Simulation summary

Formula & Functional & Remark & Result \\
\hline
vapor-phase ligand metathesis of TiI4 with SiH(CH3)3 giving TiHI3 and SiI(CH3)3 & r2SCAN-D4//ωB97X-D3(BJ) & not checked against measurements & ΔH‡ (298 K, singlet path, vs. separated reactants) 93.4 kJ/mol \\
the gas-phase reaction GeCl3(OiPr) → GeHCl3 + Me2CO & r2SCAN-D4//PBE0-D3(BJ) & not checked against measurements & Δ‡H at 298 K (one step) 229.3 kJ/mol \\